MgTi2N3 (space group P-3m1) by r2SCAN → modulus of rigidity (G) 184 GPa, Young's modulus E 440 GPa
Li2FeSiO4 (space group No. 31) by r2SCAN → modulus of rigidity (G) 48 GPa, Young's modulus E 123 GPa
B3 AlP by r2SCAN+rVV10 → modulus of rigidity (G) 51 GPa, Young's modulus E 129 GPa
Hf2TiCo2Si3 (space group No. 63) by r2SCAN → modulus of rigidity (G) 109 GPa, Young's modulus E 270 GPa
CsCd4P3 (space group No. 123) by r2SCAN+rVV10 → modulus of rigidity (G) 20 GPa, Young's modulus E 51 GPa
Ba3CoO5 (space group No. 140) by r2SCAN → modulus of rigidity (G) 38 GPa, Young's modulus E 98 GPa
Al2MoO6 (space group No. 136) by r2SCAN → modulus of rigidity (G) 136 GPa, Young's modulus E 341 GPa
Nb2BN (space group No. 63) by r2SCAN → modulus of rigidity (G) 188 GPa, Young's modulus E 467 GPa
Ca4MnFe3O10 (space group P21/c) by r2SCAN+U → modulus of rigidity (G) 60 GPa, Young's modulus E 156 GPa
AlSiCN (space group No. 31) by r2SCAN → modulus of rigidity (G) 160 GPa, Young's modulus E 386 GPa
SrCa3Si4 (space group No. 25) by r2SCAN → modulus of rigidity (G) 38 GPa, Young's modulus E 93 GPa
Ba6ZrO8 (space group I4/mmm) by r2SCAN → modulus of rigidity (G) 45 GPa, Young's modulus E 114 GPa
CaTi3O7 (space group No. 62) by r2SCAN → modulus of rigidity (G) 40 GPa, Young's modulus E 94 GPa
RuAsTe (space group No. 14) by r2SCAN+rVV10 → modulus of rigidity (G) 95 GPa, Young's modulus E 231 GPa
Sc6Ni16Ge7 (space group Fm-3m) by r2SCAN+rVV10 → modulus of rigidity (G) 79 GPa, Young's modulus E 205 GPa
MoAl5 (space group No. 167) by r2SCAN → modulus of rigidity (G) 100 GPa, Young's modulus E 239 GPa